We ran DFT (r2SCAN) on Pr<sub>2</sub>Li<sub>2</sub>Ge<sub>3</sub> (Cmcm) and found that its resistivity × MFP, worst axis is 127 ×10⁻¹⁶ Ω m². When LaRh2Pt3 (Cmmm) is calculated with DFT (r2SCAN), the electronic density of states N(E<sub>F</sub>) with SO coupling is 0.70 per eV per atom and the SOC-corrected cohesive energy is 5.63 eV per atom. We ran DFT (r2SCAN) on Hf2Ni2Si3 (Cmcm) and found that its occupation n_5d per Hf atom is 3.3, its occupied Hf 5d band centre relative to E<sub>F</sub> is -3.37 eV, its occupation n_3d per Ni atom is 8.9, its occupied Ni 3d band centre relative to E<sub>F</sub> is -2.65 eV, its occupation n_3p per Si atom is 3.0 and its occupied Si 3p band centre relative to E<sub>F</sub> is -4.55 eV. When AlZnCu<sub>5</sub> (Cmcm) is calculated with DFT (r2SCAN), the spectral width of the hyperbolic regime is 0.00 eV and the ⟨ε<sub>2</sub>^inter⟩ (800–2500 nm) is 41. We ran r2SCAN+U on FeGaTeO6 (P-31c) and found that its modulus of rigidity (G) is 97.5 GPa, its modulus of elasticity is 249 GPa, its ν is 0.28, its ρ is 6.09 g/cc, its bulk modulus under hydrostatic loading is 184 GPa and its A<sub>U</sub> is 0.11. When C<sub>5</sub>H<sub>8</sub>N<sub>4</sub>O<sub>6</sub> (P-1) is calculated with r2SCAN+rVV10, the avg. Bader vol. (C) is 7.7 Å^3, the avg. Bader vol. (H) is 2.8 Å^3, the avg. Bader vol. (O) is 16.2 Å^3 and the avg. Bader vol. (N) is 11.8 Å^3. We ran r2SCAN shifted to the HSE06 gap on USc<sub>2</sub>Tl<sub>3</sub>S<sub>6</sub> (C2/m) and found that its n(0) is 3.07, its ε<sub>inf</sub> is 9.42, its refractive index at 589 nm is 2.51, its long-wavelength birefringence is 0.103, its Δn(589 nm) is 0.458 and its direct absorption edge (α = 1 μm⁻¹) is 1.08 eV. When Nb<sub>14</sub>Ba<sub>4</sub>O<sub>23</sub> (Cmmm) is calculated with DFT (r2SCAN), the free-carrier plasma energy without interband screening is 1.98 eV, the lowest principal unscreened plasma frequency is 1.06 eV, the energy of the lowest-lying plasmon is 13.34 eV, the solar absorptance α<sub>s</sub> (opaque) is 64 %, the luminous transmittance of a 10 nm thick film is 43 % and the spectral width of the hyperbolic regime is 0.17 eV.